DFT results

crystal & space group & theory & remark & ΔH$_{mix}$ from the Im$\bar{3}$m end members Fe and Ni [meV per atom] \\
\hline
Fe3Ni & Fm-3m & EAM (force field) & doubtful: the cell and its end members may not have kept one structure & 51.22 \\